Simulation summary

PBEsol + Landauer transport gives C at the Σ9 (114)[1-10] symmetric tilt grain boundary in fcc Rh (interstitial, 0.82 solute atoms per nm²) (remark: the same calculation in r2SCAN missed its lab check on pure metals' clean boundaries; may not be converged) a ΔRA relative to the clean boundary of 0.023 fΩ m², a specific resistance of 0.441 fΩ m², a mean electron reflection probability of 51.0 % and a G/A (Landauer) of 1.155 ×10¹⁵ S/m². r²SCAN + Landauer transport predicts that W substituting for Si at the Σ9 (221)[1-10] symmetric tilt grain boundary in fluorite CoSi2 (0.79 solute atoms per nm²) (remark: this method missed its lab check on pure metals' clean boundaries; may not be converged) has a ΔRA relative to the clean boundary of 0.6 fΩ m², a specific resistance of 2.58 fΩ m², a mean electron reflection probability of 67.7 % and a G/A (Landauer) of 0.2622 ×10¹⁵ S/m². r²SCAN + Landauer transport gives W impurity at the fcc Ir Σ9 (221)[1-10] symmetric tilt GB (substituted for Ir, areal solute concentration 2.25 atoms/nm²) (remark: this method missed its lab check on pure metals' clean boundaries; may not be converged) a ΔRA relative to the clean boundary of 0.123 fΩ m², a specific resistance of 0.757 fΩ m², a mean electron reflection probability of 59.7 % and a G/A (Landauer) of 0.7888 ×10¹⁵ S/m². PBEsol+SOC + Landauer transport gives Sn at the Σ3 [1-10] symmetric tilt grain boundary with (111) boundary plane in bcc W (substituted for W, areal solute concentration 2.87 atoms/nm²) (remark: the same calculation in r2SCAN missed its lab check on pure metals' clean boundaries; may not be converged) a ΔRA relative to the clean boundary of 0.29 fΩ m², a specific resistance of 1.74 fΩ m², a mean electron reflection probability of 57.9 % and a G/A (Landauer) of 0.3336 ×10¹⁵ S/m².